Simulation summary

F GB diffusion, Σ13 (510)[001] symmetric tilt boundary in bcc Mo was studied in DFT-r2SCAN (remark: this method missed its lab check), where its Em of interstitial F along [001] equals 0.51 eV and its Em of interstitial F along [1-50] equals 2.97 eV.